Computed values

[rev-vdW-DF2] atomic Cl adlayer on N-terminated ε-TaN(10-11), 1.12 nm² of surface per periodic cell (remark: not checked against measurements): mean formation energy per adsorbate (0.9 per nm², against Cl2(g)) = -3.35 eV, mean formation energy per adsorbate (3.6 per nm², against Cl2(g)) = -3.35 eV, mean formation energy per adsorbate (5.4 per nm², against Cl2(g)) = -3.00 eV, mean formation energy per adsorbate (7.1 per nm², against Cl2(g)) = -2.80 eV, mean formation energy per adsorbate (8.0 per nm², against Cl2(g)) = -2.62 eV, mean formation energy per adsorbate (8.9 per nm², against Cl2(g)) = -2.48 eV
[r2SCAN+rVV10] Si-doped tetragonal ZrO2 (P42/nmc) with 6.25% of the cation sites substituted, εxx = εyy = -1% referred to the polar phase's (111) plane, this phase's own lowest-energy orientation, one SQS realization, Zr30Si2O64 (remark: the tetragonal cell is distorted, and is tetragonal only on average): mean Born effective charge of Si = 3.89 e, mean Born effective charge of Zr = 5.39 e, mean Born effective charge of O = -2.65 e
[LAK on r2SCAN geometries] a-InGaZnO (In:Ga:Zn = 4:1:1), O atom (bonded to 3 In and 1 Zn; 2.56 Å from the defect) at interstitial H (charge -1; as a hydroxyl; nearest metals Ga at 2.3 Å, In at 2.4 Å, In at 2.6 Å, Zn at 2.7 Å and In at 2.7 Å) (remark: such values missed their lab check; a learned potential made the glass; metals trap two of the electrons, and in HSE06 such forms are almost never as stable as charge +1; the sign means little, as η is near 1): quadrupole coupling C_Q of ¹⁷O = -2.17 MHz
[optB88-vdW//rev-vdW-DF2] adsorbed AlI2 on Al/Ir-terminated IrAl(110) (remark: the same calculation in rev-vdW-DF2 missed its lab check; some starts fell apart, so it may be short-lived): formation energy (against Al(s), HI(g) and H2(g)) = -4.34 eV
[DFT-r2SCAN] Ga2O3 with an amorphous structure, O atom (bonded to 3 Ga; 2.96 Å from the defect) at an O vacancy (charge +2; the missing O was bonded to 3 Ga; nearest metals Ga at 2.1 Å, Ga at 2.1 Å, Ga at 2.3 Å, Ga at 2.7 Å and Ga at 3.1 Å) (remark: not checked against measurements; a learned potential made the glass; without the cell's charged background, about 0.2 eV higher per unit of positive charge; with the core hole its sign may differ): initial-state O 1s binding-energy shift (relative to its element's mean in the defect-free film) = 0.40 eV, initial-state O 1s binding-energy shift (relative to the same atom without the defect) = 0.15 eV
[ωB97M-V//PBE0-D3(BJ)] gaseous SnBr3: ground-state spin multiplicity = 2
[HISS] Ge dangling bond with three Ge back-bonds in the near-interface region of Ge(001) covered by GeO2, 1.5 Å into the Ge from interface 2, total charge +1, reaction: Ge-H + H on an anion → bare Ge + H2 (remark: one path at one site in one model; the reactants have a lower arrangement; not checked against measurements): energy of the initial state relative to the neutral dangling bond alone, H2 in the gas and a hole at the valence edge of Ge = -0.52 eV
[PBEsol ΔSCF on r2SCAN+rVV10 geometries] bare (0001)-oriented ruthenium surface, N atom (in C8H20N2Si; bonded to 2 C and Si) of reacted SiH2(NEt2)2 (split into C8H20N2Si (on Ru) and 2 × H (on Ru)), areal coverage of 0.63 per square nanometer (remark: not checked against measurements; other products may be lower): core-level N 1s binding-energy shift (relative to N bonded to 2 C and Si in gaseous SiH2(NEt2)2, after adding the adsorbate-free surface's work function) = -0.32 eV